DFT results

At the hybrid DFT (HSE06) level, regular Si–Si pair bond in the near-interface region of SiO2 on Si(001) (0.2 Å into the amorphous SiO2 from interface 2, total charge 0, reaction: Si-Si + HCl → Si-Cl + H-Si) (remark: one path at one site in one model; an end point may not be fully relaxed; not checked against measurements) shows an energy of the initial state relative to the neutral site alone and HCl in the gas of 0.42 eV.
At the r²SCAN on r²SCAN+rVV10 geometries level, a C atom (in C8H10O2Ru; bonded to 3 H and C; one of 2 alike) of the adsorbed product of the step Ru(dmbd)(CO)3 → Ru(dmbd)(CO)2* + CO* (dmbd = 2,3-dimethylbutadiene) on bare Ru(0001) (coverage 0.99 per nm²) (remark: the product may have lower forms; a charge-transfer final state, so the main line may lie higher) shows a Bader charge of C (with the core hole, counting its charge) of -1.14 e and an adsorbate's gain of Bader electrons with the core hole (which overstates the charge transfer) of 0.79.
At the HSE06 on r²SCAN+rVV10 geometries level, the 180° domain wall on the (31-40) plane in wurtzite AlP (an IDB* with a kink every 3½ cells, whose step moves those kinks, at -3% biaxial strain across the polar axis) (remark: not checked against measurements; small changes of the gap are unreliable) shows a theoretical band gap (of a single domain, on the supercell's k-mesh) of 2.54 eV, a theoretical band gap (with the walls, on the supercell's k-mesh) of 2.59 eV, a valence band edge relative to a single domain's of -0.03 eV and a conduction band edge relative to a single domain's of 0.02 eV.
At the r²SCAN+rVV10 level, the ligand transfer O* + NbF5 → O-NbF4* + F*, which hands F to a top Ga atom (originally bonded to 3 O) on clean (010) facet of β-Ga2O3 (1.37 nm² cell) (remark: not checked against measurements; other bonds change too; the surface is metastable, as it has a lower form) shows a reaction energy (from the separated reactants to the product, at the best site found) of -4.76 eV.
At the HISS level, technetium on the hafnium site in monoclinic HfO2 (spin state with total moment 1 μB for defect charge -4 and 0 μB for defect charge -5) (remark: one charge is never the lowest (negative U); such values missed their lab check) shows a relaxation energy (charge -4, from the geometry of charge -5) of 0.93 eV, a Huang Rhys factor (charge -4, from the geometry of charge -5) of 24, an effective phonon energy (charge -4, along the -4/-5 configuration coordinate) of 32 meV, a relaxation energy (charge -5, from the geometry of charge -4) of 0.90 eV, a Huang Rhys factor (charge -5, from the geometry of charge -4) of 23 and an effective phonon energy (charge -5, along the -4/-5 configuration coordinate) of 32 meV.
According to optB88-vdW//rev-vdW-DF2, the elementary step BHN(C(CH3)(NCH3))(CH3)* → BH* + Me-amd* on the (111) surface of iridium (Me-amd: N,N'-dimethylacetamidinate) (remark: the same calculation in rev-vdW-DF2 missed its lab check) has an activation barrier from the adsorbed reactant of 0.43 eV.
According to ωB97M-V//ωB97X-D3(BJ), anion fragmentation (TeO(OH)⁻ → TeO + OH⁻, gas phase) (remark: not checked against measurements) has a dissociation energy at 0 K of 2.71 eV.
According to r²SCAN+rVV10, wurtzite ZnO alloyed with Ca at 41.7% of the cation sites (stress-free, one quasi-random Zn28Ca20O48 cell) has a mean Born effective charge of Zn (perpendicular to c) of 2.05 e, a mean Born effective charge of Zn (along c) of 2.00 e, a mean Born effective charge of Ca (perpendicular to c) of 2.20 e, a mean Born effective charge of Ca (along c) of 2.33 e, a mean Born effective charge of O (perpendicular to c) of -2.11 e and a mean Born effective charge of O (along c) of -2.14 e.
According to r²SCAN ΔSCF on HSE06 geometries, an O atom (bonded to 2 Si at 1.67 to 1.68 Å with an angle of 114°; 2.5 Å from the defect's centre; 2.0 Å into the amorphous Si3N4 from the interface) at a Si dangling bond (backed by three N) (charge -1; 2.5 Å into the amorphous Si3N4 from the interface) in a stack of SiO2 on the Si3N4 substrate in model 2 (remark: atoms' shifts narrowly missed their lab check; one small model of the interface; includes this model's interface dipole) has a core-level O 1s binding-energy shift (relative to the mean line inside the amorphous SiO2 without the defect) of -2.00 eV.
At the B2GP-PLYP-D3(BJ)//ωB97X-D3(BJ) level, the gas-phase DEA reaction MoSF3 + e⁻ → MoSF2 + F⁻ (remark: not checked against measurements; spin-contaminated) shows a thermochemical threshold energy at 0 K of 1.43 eV.
According to DFT (r2SCAN), As substituting for N (As_{N}) in β-trisilicon tetranitride (P63/m) (on the 6h site with 3 Si neighbours at a mean 1.74 Å) has a distance from the As atom to its nearest neighbour, Si (charge +2) of 2.30 Å, a displacement of the As atom from the lattice site (charge +2) of 1.25 Å, a distance from the As atom to its nearest neighbour, Si (charge 0) of 2.17 Å, a displacement of the As atom from the lattice site (charge 0) of 0.93 Å, a distance from the As atom to its nearest neighbour, Si (charge -2) of 2.20 Å and a displacement of the As atom from the lattice site (charge -2) of 0.93 Å.
At the r²SCAN ΔSCF on r²SCAN+rVV10 geometries level, a C atom (in C6H14O3V; bonded to 3 H and C; one of 4 alike) of the adsorbed product of the step O-H* + VO(OiPr)3 → O-VO(OiPr)2* + iPrOH on α-cristobalite SiO2(101) surface with 4.9 single silanol groups per nm² (coverage 0.61 per nm²) (remark: not checked against measurements; the product may have lower forms) shows a core-level C 1s binding-energy shift (relative to C bonded to 3 H and C in gaseous VO(OiPr)3) of 0.21 eV, an initial-state part of the C 1s shift (relative to C bonded to 3 H and C in gaseous VO(OiPr)3) of 0.62 eV and a final-state (screening) part of the C 1s shift (relative to C bonded to 3 H and C in gaseous VO(OiPr)3) of -0.41 eV.
According to ωB97M-V without VV10//ωB97X-D3(BJ), gaseous SnPhCl3 (name: trichloro(phenyl)tin) (remark: not checked against measurements) has a mean static electronic polarizability of 22.2 Å³.
According to DD-r²SCAN, Y on Al's site next to a vacancy of Al in wurtzite AlN (P63mc) (net spin 3 μB at charge 0 and 2 μB at charge -1) (remark: the spin is unsure; such barriers missed their lab check, and real ones can be far lower) has a Marcus capture barrier (hole capture at charge -1) of 1.08 eV.
At the rev-vdW-DF2//r²SCAN+rVV10 level, SiHMe3 adsorbed on bare monoclinic ZrO2(-111) (coverage 0.75 per nm², intact) (remark: not checked against measurements; at best metastable, as a reacted form is lower in r2SCAN+rVV10) shows an adsorption energy (negative if bound) of -0.73 eV.
According to DFT (r2SCAN), an O atom (neighbours Ga at 1.85 Å (which has 3 O), Ga at 1.88 Å (4 O), Zn at 1.93 Å (4 O); 3.45 Å from the defect) at an O vacancy (charge +1; the missing O was bonded to 1 Ga and 2 Zn; nearest metals Ga at 1.8 Å, Zn at 2.0 Å, Zn at 2.7 Å, Zn at 2.8 Å and Zn at 2.8 Å) in gallium zinc oxide (amorphous, 1 Ga per 5 Zn) (remark: a learned potential made the glass; this form is never the stable one in HSE06) has a net s spin on the atom (in its PAW sphere) of 0.004 electrons and a net p spin on the atom (in its PAW sphere) of 0.045 electrons.
At the optB88-vdW//PBE0-D3(BJ) level, the gas-phase reaction Rh(cod)Cp → Rh(cyclo[CH2CH2CHCHCH2CHCHCH]) + CpH (cod: 1,5-cyclooctadiene) (remark: the same calculation in ωB97M-V missed its lab check on main-group barriers; the saddle lies below the separated products) shows an activation enthalpy at 298 K (one step) of 286.7 kJ/mol.
At the RPBE on r²SCAN geometries level, Ti substituting for Si (Ti_{Si}) in nickel monosilicide (NiSi) (Pnma) (rich limits set by the pure elements or spontaneous vacancies, ignoring other compounds) (remark: not checked against measurements) shows a solution energy (Ni-rich, Ti from bulk Ti) of -0.37 eV and a solution energy (Si-rich, Ti from bulk Ti) of 0.56 eV.
According to transition-state theory on r²SCAN+rVV10, one Ne atom in vitreous Al2O3 (remark: not checked against measurements; a learned potential made the glass; uncertain by an order of magnitude or more; a real film may be far more permeable) has a log10 of the permeability in mol/(m s Pa) (dilute gas, 25 °C, median over 5 cells) of -62.2, a log10 of the permeability in mol/(m s Pa) (dilute gas, 200 °C, median over 5 cells) of -44.4 and a log10 of the permeability in mol/(m s Pa) (dilute gas, 400 °C, median over 5 cells) of -35.3.
According to ωB97M-V/SMD//B3LYP-D4, the aqueous cleavage of the Si-O bond of Si(C(CH3)3)(OH)2-OSiH3 (a cluster model of a low-k film or a silane's monolayer) by OH⁻ (3 further explicit waters, etchant at 1 mol/L, associative path) (remark: this method missed its lab check) has an electronic energy of the reactant complex relative to the separated reactants of -87.6 kJ/mol, an electronic energy of the first transition state relative to the separated reactants (Si-O forms) of -20.4 kJ/mol, an electronic energy of the intermediate relative to the separated reactants (adduct) of -50.7 kJ/mol, an electronic energy of the second transition state relative to the separated reactants (Si-O breaks) of -36.6 kJ/mol and an electronic energy of the product complex relative to the separated reactants of -84.3 kJ/mol.
At the LAK on r²SCAN geometries level, an In atom (bonded to 6 O at 2.07 to 2.28 Å) in amorphous-phase InGaZnO4 (defect-free, quenched sample 2) (remark: such values missed their lab check, which had only other elements; a learned potential made the glass) shows a quadrupole coupling C_Q of ¹¹⁵In of -148 MHz.
According to PBEsol on rescaled r²SCAN geometries, a freestanding 0.72-nm-thick (100)-oriented thin film of nickel monoaluminide (NiAl) (Pm-3m) (5 atomic layers, both faces Al-terminated, with 6.1 N atoms/nm² adsorbed in an ordered layer on the top face, 300 K, current along [010]) (remark: not checked against measurements) has a ballistic conductance per width of 7.63 G₀/nm, a ballistic conductance per cross-sectional area of 0.826 ×10¹⁵ S/m², a ratio to the bulk's ballistic conductance per area of 0.831 and a ratio to the bulk's conductivity (at the same constant relaxation time) of 0.689.
According to DFT (r2SCAN), a Zn atom (bonded to 3 O; to 4 O without the defect; 2.01 Å from the defect) at an O vacancy (charge 0; the missing O was bonded to 1 Ga and 2 Zn; nearest metals Ga at 1.5 Å, Zn at 1.6 Å, Zn at 2.0 Å, Ga at 3.1 Å and Zn at 3.6 Å) in gallium zinc oxide (amorphous, 1 Ga per 2 Zn) (remark: not checked against measurements; a learned potential made the glass; with the core hole its sign may differ) has an initial-state Zn 1s binding-energy shift (relative to its element's mean in the defect-free film) of 0.52 eV and an initial-state Zn 1s binding-energy shift (relative to the same atom without the defect) of 0.90 eV.
According to r²SCAN + harmonic transition-state theory, an O vacancy near the interface of amorphous HfO2 on amorphous InGaZn4O7 (0.6 Å into the amorphous InGaZn4O7 from interface 1, total charge 0, reaction: the O vacancy + H2 → 2 H on its cations) (remark: one path at one site in one model; the H2 is bound to the site; the products have a lower arrangement; only H's modes are counted, with one too many at the saddle; no tunnelling; not checked against measurements) has a kinetic isotope effect on the reverse rate, hydrogen over deuterium (at 125 °C) of 1.2 and a kinetic isotope effect on the reverse rate, hydrogen over deuterium (at 400 °C) of 1.1.